{"formula": "orthorhombic Ac3Au11", "sg": "Immm", "xc": "r2SCAN+rVV10", "volume [Å³/atom]": 22.6}
{"formula": "UNi4Zn", "sg": "F-43m", "xc": "r2SCAN+rVV10", "volume [Å³/atom]": 13.1}